Calculated properties

trigonal ordered Ga0.5Al0.5As in P3m1, Cd_{Ga} defect (site 1 of 3), 1 of 12 replaced; DFT-r2SCAN (remark: doubtful: the moment doesn't fit the electron count, so bands are partly filled on this k-mesh); total spin moment per cell: 0.556 μB; highest spin moment of any atom: 0.069 μB
tetragonal CsRb2IrO4 in I-4m2, O_{i}^{×} defect, 32 atoms per supercell; N12; total spin moment per cell: 8 μB; highest spin moment of any atom: 0.903 μB
hexagonal RaIn2P2 in P6_3/mmc, P_{i}^{×} defect, 30 atoms per supercell; EV93; total spin moment per cell: 1 μB; highest spin moment of any atom: 0.215 μB
ZrTiMoCu in F-43m, Cr substituting for Ti, 1 in 8; BEEF-vdW (remark: doubtful); total spin moment per cell: 3.024 μB
rhombohedral SrBi2O4 in R-3m, Pb_{Bi} defect, 1 of 8 replaced; r2SCAN+rVV10; total spin moment per cell: 1 μB; highest spin moment of any atom: 0.145 μB
VMoF6 in R-3, neutral V vacancy, 32-atom cell; PBEsol+U; total spin moment per cell: 15 μB; highest spin moment of any atom: 2.441 μB
cubic Gd2Sn2O7 in Fd-3m, Si_{Sn} defect, 1 of 8 replaced; DFT-PBEsol; total spin moment per cell: 56 μB; highest spin moment of any atom: 6.856 μB
cubic KSrRhH6 in F-43m, Ru_{Rh} defect, 1 of 8 replaced; r2SCAN+D3(BJ)-ATM; total spin moment per cell: 1 μB; highest spin moment of any atom: 0.599 μB
rhombohedral Sr3Bi2Se6 in R-3m, Ge_{Bi} defect, 1 of 6 replaced; rVV10 (remark: doubtful: the moment doesn't fit the electron count, so bands are partly filled on this k-mesh); total spin moment per cell: 0.875 μB; highest spin moment of any atom: 0.125 μB
orthorhombic ordered In0.75Ga0.25P0.75As0.25 in Amm2, Ga_{As}^{×} defect, 32 atoms per supercell; HLE16 (remark: doubtful); total spin moment per cell: 2.002 μB
monoclinic ordered Cs0.5K0.5O in C2/c, v_{K}^{×} defect, 32 atoms per supercell; DSH; total spin moment per cell: 1 μB
β-B3Si, Fe_{Si} defect (site 1 of 2), 1 of 8 replaced; DFT-PBEsol; total spin moment per cell: 2 μB; highest spin moment of any atom: 1.981 μB